Simulation summary

[r²SCAN+rVV10] Rb2HgZrCl6 (space group R-3): VB1–VB2 splitting = 1.56 eV
[r2SCAN meta-GGA] Cu2HfTe2S (space group C2/m): VB1–VB2 splitting = 0.23 eV
[r²SCAN+rVV10] La3CBr5 (space group C2/c): VB1–VB2 splitting = 0.00 eV
[r²SCAN+rVV10] SnAs4Te7 (space group P-3m1): VB1–VB2 splitting = 0.20 eV
[r2SCAN meta-GGA] TlGa(SeO4)2 (space group C2/m): VB1–VB2 splitting = 0.26 eV
[r2SCAN meta-GGA] Cs2CaNb2O7 (space group I4/mmm): VB1–VB2 splitting = 0.00 eV
[r²SCAN+rVV10] C7H9ClN4O4S (space group P-1): VB1–VB2 splitting = 0.00 eV
[r2SCAN meta-GGA] Tl3CaCd2F9 (space group P-3m1): VB1–VB2 splitting = 0.00 eV
[r²SCAN+rVV10] Ba2SnTe2F2 (space group P-4m2): VB1–VB2 splitting = 0.89 eV
[r2SCAN meta-GGA] Rb2SiTe3O12 (space group R-3m): VB1–VB2 splitting = 0.22 eV
[r²SCAN+rVV10] Cs2Se5 (space group P212121): VB1–VB2 splitting = 0.00 eV
[r2SCAN meta-GGA] BaBi2Nb2O9 (space group I4/mmm): VB1–VB2 splitting = 0.00 eV
[r2SCAN meta-GGA] HfTiNi2Sn2 (space group Pm): VB1–VB2 splitting = 0.00 eV
[r²SCAN+rVV10] BiCdO2Br (space group P21/m): VB1–VB2 splitting = 0.42 eV
[r2SCAN meta-GGA] half-Heusler LiZnAs (space group F-43m): VB1–VB2 splitting = 0.00 eV
[r2SCAN meta-GGA] AuIn5S8 (space group F-43m): VB1–VB2 splitting = 0.00 eV